PBEsol run on Al3PSb2 (P3m1) finished: ΔH_f = -0.2 eV per atom
PET-MAD-S 1.6 (machine-learned potential) run on Zr4Si3Ge (Pm) finished: VRH shear modulus G = 82.87 GPa, Hill Young's modulus E_H = 203.5 GPa, highest Gamma-point phonon wavenumber of the calculated cell = 379.9 1/cm, ΔE_mix vs. Pnma ZrSi and Pnma ZrGe = 6.658 meV per atom, isotropic Poisson ratio (VRH) = 0.228, polycrystalline P-wave velocity = 6.246 km/s
mTASK run on Mg3Mn2HgS6 (magnesium manganese mercury sulfide) (P3m1) (remark: not the ground state) finished: largest on-site spin moment = 4.611 Bohr magnetons
HSE06 run on In7P2As2Sb3 (R3m), -1.2% uniaxial strain along [0001] finished: E_strain = 1.285 meV per atom, uniaxial stress (tension positive) = -1.140 GPa
r2SCAN run on Mg3Zn3GeS8 (C2/m) finished: density = 3.707 g/cc, mean nearest-neighbor separation = 2.489 Å, lattice constant a = 10.21 Å, b-axis length = 10.24 Å, c-axis lattice parameter = 7.204 Å, lattice parameter β (conventional cell) = 134.6 deg
SevenNet-0 (machine-learned potential) run on K2NaZnF6 (potassium sodium zinc fluoride) (Fm-3m) (remark: without LO-TO splitting) finished: highest phonon wavenumber at q = 0 (without LO–TO splitting) = 402 1/cm
PBEsol run on Hf-Pt compound Hf3Pt2 (P-3m1) finished: ΔH_f = -0.7 eV per atom
HSE06 run on ordered Ga0.4Al0.6As (Cm) finished: calculated lowest direct band-gap energy E_dir = 2.174 eV
BEEF-vdW run on Ti-Nb-Ni compound TiNb2Ni3 (P4/mmm) finished: calculated energy band gap = 0.0 eV
PBEsol run on Li2CaSnTe2Se2 (Fmm2) finished: ΔH_f = -0.9 eV per atom
MS-B86bl run on Au-Al compound Au2Al (P63/mmc) finished: ΔH_f = -0.3 eV per atom [measured: Au2Al (γ): formation enthalpy = -104.7 kJ/mol]
SCAN+rVV10 run on BaZnOTe (P63mc) finished: ΔH_f = -1.8 eV per atom
HSE06 run on YAu2Ge2 (yttrium gold germanide) (I4/mmm), pressurized to 9 GPa finished: calculated energy band gap = 0.0 eV
LDA run on Ca4AsSe2Cl (I4/mmm) finished: calculated energy band gap = 1.2 eV
PBEsol+U run on SrV2O6 (strontium vanadium oxide) (C2/m) finished: calculated lowest direct band-gap energy E_dir = 2.841 eV
rVV10 run on CuC2N3 (Cmcm) finished: electron effective mass = 0.38 m₀